DFT results

SrCa3Zn8 [P3m1] was studied in r2SCAN, where its real relative permittivity (n² − k²) at 633 nm equals -11 and its imaginary part of the relative permittivity at 633 nm equals 18. Ta2Nb3Mo2 [R-3m] was studied in r2SCAN, where its N(EF) including spin-orbit coupling equals 0.94 per eV per atom. Y8AsP3S4 [R-3m, no. 166] was studied in r2SCAN, where its yttrium 4d occupation number per atom equals 2.0, its arsenic 4s occupation number per atom equals 1.5, its mean energy of the filled arsenic 4s states measured from the Fermi level equals -11.47 eV, its arsenic 4p occupation number per atom equals 3.9, its mean energy of the filled arsenic 4p states measured from the Fermi level equals -3.25 eV and its phosphorus 3p occupation number per atom equals 4.0. ScInSnI6 [P312] was studied in r2SCAN+rVV10, where its electron DOS effective mass equals 8.8 m_0, its NC (300 K) equals 6.6e+20 cm^-3, its splitting between the lowest and second-lowest conduction bands equals 0.00 eV, its effective hole mass equals 1.3 m_0, its mh* (DOS) equals 1.8 m_0 and its effective density of states at the valence band edge at 300 K equals 6.3e+19 cm^-3. Within r2SCAN, PtMgPr [P-62m, no. 189] is found to have a ρλ figure of merit along the worst transport axis of 22.7 ×10⁻¹⁶ Ω m². Ba4N2ClF [R-3m] was studied in HSE06, where its computed bandgap energy equals 1.87 eV. CsGdN4H8 [Cc, no. 9] was studied in r2SCAN, where its avg. Bader vol. (Cs) equals 38.0 Å3, its avg. Bader vol. (Gd) equals 15.9 Å3, its avg. Bader vol. (N) equals 19.4 Å3 and its avg. Bader vol. (H) equals 5.4 Å3. Within r2SCAN, Ti3SnH2 [Ama2] is found to have an avg. Bader vol. (Ti) of 12.2 Å3, an avg. Bader vol. (Sn) of 27.9 Å3 and an avg. Bader vol. (H) of 5.8 Å3. Sn2RbCs2Br7 [I4/mmm, no. 139] was studied in r2SCAN+rVV10, where its heat of formation equals -1.43 eV per atom. Within r2SCAN, NbMnLa2N5 [Cmc21, no. 36] is found to have an atomic volume of 13.8 Å^3/atom. Within r2SCAN, FeV2S4 [P1] is found to have a first-neighbor distance r(Fe–S) of 2.29 Å and a first-neighbor distance r(V–S) of 2.33 Å. Ag2F5 [P-1, no. 2] was studied in r2SCAN, where its average electron effective mass equals 1.90 m_0. TeSe3O [P1] was studied in r2SCAN+rVV10, where its tellurium 5s occupation number per atom equals 1.6, its occupied Te 5s band center relative to the valence band maximum equals -10.87 eV, its tellurium 5p occupation number per atom equals 2.4, its occupied Te 5p band center relative to the valence band maximum equals -4.80 eV, its selenium 4p occupation number per atom equals 4.0 and its occupied Se 4p band center relative to the valence band maximum equals -2.76 eV. Sn4La10O3 [I4/mmm, no. 139] was studied in r2SCAN, where its avg. Bader vol. (La) equals 25.1 Å3, its avg. Bader vol. (Sn) equals 44.7 Å3 and its avg. Bader vol. (O) equals 12.5 Å3. La2PTe [R3m, no. 160] was studied in r2SCAN+rVV10, where its ε2 at 0.5 eV excluding the intraband (Drude) term equals 0.01, its ε2 at 0.75 eV excluding the intraband (Drude) term equals 0.83, its ε2 at 1 eV excluding the intraband (Drude) term equals 5.1, its ε2 at 1.25 eV excluding the intraband (Drude) term equals 15, its ε2 at 1.5 eV excluding the intraband (Drude) term equals 5.5 and its ε2 at 2 eV excluding the intraband (Drude) term equals 3.8. Ca3Au4Zn4 [Immm] was studied in r2SCAN, where its mean net atomic charge of Ca from Bader analysis equals 1.43 e, its mean net atomic charge of Au from Bader analysis equals -1.24 e and its mean net atomic charge of Zn from Bader analysis equals 0.17 e. RuTb2Ge2 [C2/m, no. 12] was studied in r2SCAN, where its ε2 at 3 eV excluding the intraband (Drude) term equals 13 and its ε2 at 5 eV excluding the intraband (Drude) term equals 9.8. Ba5Mn3O12Cl [P63/m] was studied in HSE06, where its largest unsigned sphere-projected magnetic moment among manganese sites equals 1.56 μB. Within r2SCAN, SrZrSiO5 [C2/c] is found to have an average electron effective mass of 1.40 m_0. Within r2SCAN, Mn2ZrGe2 [I4/mmm, no. 139] is found to have a zirconium 4d occupation number per atom of 3.1, a mean energy of the filled zirconium 4d states measured from the Fermi level of -2.37 eV, a manganese 3d occupation number per atom of 5.9, a mean energy of the filled manganese 3d states measured from the Fermi level of -2.27 eV, a germanium 4s occupation number per atom of 1.3 and a mean energy of the filled germanium 4s states measured from the Fermi level of -9.76 eV. Within r2SCAN, Mn17Sc2C3 [P1, no. 1] is found to have a heat of formation of -0.06 eV per atom. Ga2PtRhTi2 [P-6m2, no. 187] was studied in r2SCAN, where its ħω_p equals 4.01 eV, its RMS Fermi velocity equals 3.83 ×10⁵ m/s, its electrical resistivity times electron MFP equals 13.4 ×10⁻¹⁶ Ω m², its ωp,min equals 3.54 eV, its largest principal plasma frequency equals 4.80 eV and its product of bulk resistivity and mean free path (ρ0λ) along the optimal axis equals 9.23 ×10⁻¹⁶ Ω m². Within r2SCAN, AgSr2F8 [Immm, no. 71] is found to have an electron DOS effective mass of 12 m_0, a NC (300 K) of 1e+21 cm^-3, an energy offset of the next same-spin conduction band of 0.60 eV, an effective hole mass of 24 m_0, a mh* (DOS) of 17 m_0 and an effective density of states at the valence band edge at 300 K of 1.8e+21 cm^-3. Within r2SCAN, Pd20Sb7 [R-3, no. 148] is found to have a reflectivity for light of wavelength 450 nm of 45 %, a reflectivity for light of wavelength 550 nm of 53 %, a reflectivity for light of wavelength 633 nm of 56 % and a reflectivity for light of wavelength 650 nm of 56 %. Within r2SCAN, Rh2SrB2 [Fddd, no. 70] is found to have a ρλ figure of merit along the worst transport axis of 74.2 ×10⁻¹⁶ Ω m². Within r2SCAN+U, Li3Cu2HP4O14 [P-1] is found to have a heat of formation of -2.17 eV per atom. Ir2PtGe4 [C2/m] was studied in r2SCAN, where its modulus of rigidity (G) equals 62.5 GPa, its E equals 163 GPa, its Poisson's ratio ν equals 0.30, its crystallographic density Dx equals 11.5 g/cm3, its bulk modulus (K) equals 135 GPa and its universal anisotropic index equals 0.44. Within r2SCAN+rVV10, AgCuRb4P2 [C2/m, no. 12] is found to have an energy separation between the two highest valence bands of 0.32 eV. Within r2SCAN, In6Au2Pt [Immm, no. 71] is found to have an elastic constant C44 of 30.4 GPa, an elastic constant C55 of 23.1 GPa and an elastic constant C66 of 31.1 GPa. Al2Au3NiHf2 [P3m1, no. 156] was studied in r2SCAN, where its computed energy gap including spin-orbit interaction equals 0.00 eV. Within r2SCAN+rVV10 shifted to the HSE06 gap, antiperovskite K3OBr is found to have a coefficient of direct absorption for 589 nm light of 0.00 per μm and an ideal solar cell efficiency for a 0.5 μm thick absorber with direct absorption only of 16.5 %. SrCo2Si [R-3m] was studied in r2SCAN, where its CIE L* equals 75, its a* equals 2, its yellowness (b*) equals 3 and its C*ab equals 3.